| formula | symmetry | system | functional | remark | result |
|---|---|---|---|---|---|
| tetragonal CuO | P42/mmc, No. 131 | (112) slab, CuO-terminated, with CuO beneath | r2SCAN | - | surface energy γ 1.17 J/m² |
| CaFe2O4-type In2O4Sr | - | Sr_i defect | r2SCAN with HSE06 band edges | further charges may be stable | N_unpaired (q = +2) 0.00; N_unpaired (q = +1) 1 |
| C15 HfFe2 | Fd-3m | (100) surface, ending in half a plane of Hf over 2 Fe | r2SCAN | - | surface energy γ 2.74 J/m² |
| Cu3AsS4 | P-43m | dilute Sn solute | r2SCAN | it replaces As | heat of solution ΔH_sol at the solubility limit -0.29 eV; volume change ΔV 7.6 Å³ per solute atom |
| γ-Ca2O4Si | Pnma, No. 62 | V_Ca defect, 4a (0, 0, 0) | r2SCAN with HSE06 band edges | further charges may be stable | charge-state transition level (-2/-1) referenced to the VBM 2.40 eV; charge-state transition level (-2/-1) under the CBM 3.52 eV |
| tetragonal Ba2GeS10Sb4 | P42/mbc, No. 135 | Sn_Sb defect, 8h site at (0.13, 0.41, 0) | r2SCAN+rVV10 with HSE06 band edges | further charges may be stable | N_unpaired (q = 0) 1; N_unpaired (q = -1) 0.00 |
| tetragonal Al3Ti | I4/mmm, No. 139 | Fe at infinite dilution | r2SCAN | it replaces Ti | heat of solution ΔH_sol at the solubility limit 0.26 eV; volume change ΔV -5.6 Å³ per solute atom; impurity moment μ_imp 2.5 Bohr magnetons |
| orthorhombic BiSbSe3 | Pnma, No. 62 | Bi_Sb defect | HSE06 | further charges may be stable | charge-state transition level (0/+2) referenced to the VBM 0.11 eV; charge-state transition level (0/+2) under the CBM 1.22 eV |
| orthorhombic AgBi2InS5 | Cmc21, No. 36 | Ag_Bi defect, 4a position (0, 0.35, 0.28), optimal growth conditions for forming this defect | r2SCAN with HSE06 band edges | further charges may be stable | ΔHf (EF = E_VBM + Eg/2) 0.37 eV |
| monoclinic AgInMnTe3 | Cm, No. 8 | (010) slab, AgInMnTe3-terminated, with AgInMnTe3 beneath | r2SCAN+rVV10 | - | change in distance of the outermost In atoms from the slab midplane on relaxation -0.58 Å; change in distance of the outermost Ag atoms from the slab midplane on relaxation -0.71 Å; change in distance of the outermost Mn atoms from the slab midplane on relaxation -0.91 Å |
| B-Nb2O5 | C2/c | P on Nb's site | DD-RSH-CAM | - | charge-state transition level (+2/+4) referenced to the VBM 2.02 eV; charge-state transition level (+2/+4) under the CBM 2.88 eV; charge-state transition level (0/+2) referenced to the VBM 2.29 eV; charge-state transition level (0/+2) under the CBM 2.61 eV; charge-state transition level (-2/0) referenced to the VBM 4.63 eV; charge-state transition level (-2/0) under the CBM 0.28 eV |
| 10H-SZn | P63mc, No. 186 | V_S defect, 2a (0, 0, 0.28) | HSE06 | - | charge-state transition level (0/+2) referenced to the VBM 1.61 eV; charge-state transition level (0/+2) under the CBM 1.77 eV; charge-state transition level (-1/0) referenced to the VBM 3.05 eV; charge-state transition level (-1/0) under the CBM 0.33 eV; charge-state transition level (-2/-1) referenced to the VBM 3.13 eV; charge-state transition level (-2/-1) under the CBM 0.25 eV |